Calculated properties

1. trigonal PdCaIO$_{6}$ [P-31c]: HSE06 calculated band gap 2.18 eV
2. Zr2Ga2Al [P4/mbm]: r²SCAN electrons per atom (filled shells, Zr 4d) 3.1, band centre from the Fermi level (filled shells, Zr 4d) -2.22 eV, electrons per atom (filled shells, Ga 4s) 1.0, band centre from the Fermi level (filled shells, Ga 4s) -7.41 eV, electrons per atom (filled shells, Ga 4p) 2.4, band centre from the Fermi level (filled shells, Ga 4p) -3.22 eV
3. Na2DyMoO4(PO4) [Ibca]: r²SCAN volume 14.3 Å³ per atom
4. C10H8N12O2Zn2 [C2/c]: r2SCAN+rVV10 energy of formation -0.13 eV per atom
5. rhombohedral InZn$_{2}$Sr$_{4}$ [R-3m]: r²SCAN resistivity times mean free path along worst axis 28.4 ×10⁻¹⁶ Ω m²
6. monoclinic SnNiBi$_{2}$O$_{6}$ [P2$_{1}$/c]: r2SCAN+U electron mass (along b) 1.1 m_e, electron mass (at 16° from a) 2.1 m_e, electron mass (at 16° from the normal to the ab plane) 2.9 m_e
7. monoclinic MgI$_{2}$·2H$_{2}$O [C2/m]: r2SCAN+rVV10 electron density of states mass 0.31 m_e, effective density of conduction states at 300 K 4.3e+18 per cm³, distance to the next conduction band 0.77 eV, hole mass 1.3 m_e, hole density of states mass 2.7 m_e, effective density of valence states at 300 K 1.1e+20 per cm³
8. Ag2Hf(PO4)2 [P-3]: r2SCAN + SOC valence spin splitting 0.00 meV, valence spin splitting coefficient α 0.00 eV Å, conduction spin splitting 0.00 meV, conduction spin splitting coefficient α 0.00 eV Å